Simulation summary

At the r2SCAN+U+rVV10 level, MnWBr5 (space group C2221) shows a density of 5.06 g/cm³.

At the r2SCAN+U level, Cr2TiO5 (space group C2/c) shows a spin polarisation of a current along its best direction of 0.0 %, a largest altermagnetic splitting of 0.00 eV, a mean altermagnetic splitting of 0.000 eV and a lead of the best altermagnetic order over the best other of -10.9 meV per magnetic atom.

At the DFT (r2SCAN) level, SrCeGa4 (space group P6/mmm) shows a density of 5.78 g/cm³, an energy above competing phases of -14 meV/atom, a cohesive energy of 3.54 eV/atom and a states at Fermi level of 0.40 per eV per atom.

At the r2SCAN+rVV10 level, LiAuI4 (space group P21/c) shows a formation energy of -0.50 eV/atom.

At the DFT (r2SCAN) level, K2CrTcO6 (space group Fm-3m) shows a density of 4.74 g/cm³, an energy above competing phases of 124 meV/atom and a cohesive energy of 4.74 eV/atom.

According to DFT (r2SCAN), LaMnGa (space group Amm2) has a theoretical band gap of 0.00 eV.

At the r2SCANh level, KYMgCl6 (space group P312) shows a theoretical least direct gap of 6.16 eV, a density of 2.26 g/cm³ and an energy above competing phases of 64 meV/atom.

At the r2SCAN+rVV10 level, CsBiTe4 (space group P4/nbm) shows a bulk modulus of 28 GPa.

According to DFT (r2SCAN), FeSbSe (space group P21/c) has a density of 7.90 g/cm³, an energy above competing phases of 137 meV/atom and a cohesive energy of 3.38 eV/atom. Experiment gives it a density of 7.65 g/cm³ (arsenopyrite type, 298 K, X-ray density).

According to DFT (r2SCAN), Gd2Ir6Cu6Zn5 (space group R-3m) has a volume of 14.9 Å³/atom.

According to hybrid DFT (HSE06), Ba2SbI (space group Fm-3m) has a theoretical band gap of 1.41 eV.

At the r2SCAN+rVV10 level, W2O2Te3Se4Cl8 (space group Cc) shows a density of 4.69 g/cm³, an energy above competing phases of 2 meV/atom and a cohesive energy of 3.61 eV/atom.